Computed values

Crystal & Space group & Case & Method & Remark & Formation energy per atom [eV/atom] \\
\hline
PbAu$_{2}$P$_{2}$ & Cmcm & - & r²SCAN & doubtful: it includes the strain energy of another functional's geometry & -0.19 \\
TiHfC & R3m & - & DFT-LDA & doubtful: it includes the strain energy of another functional's geometry & -0.66 \\
Mg2ZnO3 & P3m1 & P3m1 order with 17% unlike pairs & MACE-MPA-0 (machine-learned potential) & - & -2.37 \\
Co$_{3}$RuSi$_{8}$ & R$\bar{3}$m & - & DFT-LDA & doubtful: it includes the strain energy of another functional's geometry & -0.52 \\